Calculated properties

r²SCAN run on Al₂AgBa (R3̄m) finished: ΔEf = -0.24 eV atom⁻¹
rev-vdW-DF2 run on P2Se (P21/m) finished: bulk modulus = 31 GPa
GFN1-xTB (tight binding) run on SnGe8Si3 (P3m1) finished: lowest Γ-point phonon frequency excluding acoustic modes (imaginary reported as negative) = 26.50 cm^-1
r²SCAN+SOC run on Nb₃HfCN₃ (P3m1), same cell size and shape as HfZr₃CN₃ finished: DOS within ~0.2 eV of EF = 0.355 states/eV per atom